Formula & Symmetry & Functional & Energy of formation [eV per atom] \\
\hline
Ta2CS & P63/mmc & r2SCAN+rVV10 & -0.84 \\
In2Hf2Nb2N3 & R-3m & DFT-r2SCAN & -1.15 \\
GeWO4 & P213 & DFT-r2SCAN & -1.89 \\
NaYTe2 & R-3m & r2SCAN+rVV10 & -1.58 \\
Ti5Sn3C3 & R3m & DFT-r2SCAN & -0.74 \\
Ba4Pd9Ag4H2 & R-3m & DFT-r2SCAN & -0.45 \\
CsAuF6 & F-43m & DFT-r2SCAN & -1.68 \\
KSi2H & P3m1 & r2SCAN+rVV10 & -0.14 \\